Computed values

La2Zn5Al3 [P-4m2, tetragonal], under 3 GPa / SOGGA / volume: 19 Å³/atom
Ta3WTi2C6 [P-3m1, trigonal], +0.5% uniaxial deformation along [11-20] / r2SCAN+rVV10 / density of states within about 0.4 eV of the Fermi level: 0.314 states/eV per atom / energy relative to the unstrained cell: 0.440 meV/atom / uniaxial stress, positive in tension: 2.516 GPa